When Pt on C's site in C (Fd-3m) (charge +1, spin 1/2, about C3v symmetry, nucleus: C with 4 C at 1.49 to 1.56 Å, 4.35 Å from the atom with the most spin, mean of 3 alike) is calculated with HSE06, the principal ¹³C hyperfine coupling constant of smallest magnitude is 6.79 MHz, the ¹³C hyperfine tensor eigenvalue with the second-largest absolute value is 7.13 MHz, the largest-magnitude principal component of the carbon-13 HFC tensor is 12.2 MHz and the core-polarization contribution to the ¹³C isotropic hyperfine coupling constant is -1.07 MHz.